| Compound | Symmetry | System | measured | Functional | Remark | Calculated band-gap energy [eV] |
|---|---|---|---|---|---|---|
| hexagonal SrHgSn | P63mc | +2% strain along [0001], no Poisson relaxation | - | HSE06 | - | 0.00 |
| Ga3AsBi2 | P3m1 | - | - | LDA | - | 0.00 |
| trigonal CaBi2O6 | P-31m | (0001) in-plane biaxial strain of +1% | - | DSH | - | 3.77 |
| monoclinic Ca2Sn3Al | Cm | cell parameters taken from Ca2Ga3Al | - | r2SCAN | - | 0.00 |
| wolframite-type InNbO4 | - | - | - | CAM-B3LYP | - | 8.06 |
| tetragonal Ti2TaNbRu4 | P4/mmm | - | - | HSEsol+SOC | - | 0.00 |
| rhombohedral BaVO2 | R-3m | - | - | HSE06 | not the ground state; doubtful | 0.84 |
| half-Heusler YNiBi | F-43m | pressure: 8 GPa | - | LDA | - | 0.23 |
| BaCa2Bi2 | P-3m1 | - | - | HSE06 | - | 1.62 |
| TaV5 | Cmmm | - | - | MS1 | - | 0.00 |
| orthorhombic CaHN | Pnma | - | - | evGW0@r2SCAN | - | 4.20 |
| wurtzite BP | P63mc | - | BP (phase not stated): band gap = 2.1 eV (indirect, approximate) | HSE06 | - | 1.70 |